GaAl3BAs5 (space group R3m) (+1.5% biaxial strain in the (0001) plane) was studied in PET-MAD-S 1.6 (machine-learned potential), where its lowest optical phonon at the zone centre (negative if imaginary) equals 50.03 cm⁻¹.
Within RPA@r²SCAN, AlRhF6 (aluminum rhodium fluoride) (space group R-3, rhombohedral) is found to have an energy of mixing from RhF3 and AlF3 in the R-3c structure of 27.91 meV/atom.
ZrSi3C4 (space group P-4m2) was studied in DFT-PBEsol (remark: without LO-TO splitting), where its highest zone-center phonon equals 829 cm-1.
LaRuNAs (space group P4/nmm) was studied in optB86b-vdW, where its theoretical band gap equals 0.0 eV.